Simulation summary

Crystal; Theory; O_ads coverage [ML]
O/Pt(1 ML)/Ir(111) (3 L O₂ dosed at 400 K); kinetic Monte Carlo on the mean of r2SCAN and BEEF-vdW; 0.00
O/Mo(1 ML)/W(110) (10 L O₂ dosed at 300 K); kinetic Monte Carlo on the mean of r2SCAN and BEEF-vdW; 0.64